DFT results

CuNb2O6 (P-1), (100) surface, 7.3 Å film by DFT-HSE06 (remark: not the ground state) → specific surface energy 0.7 J/m²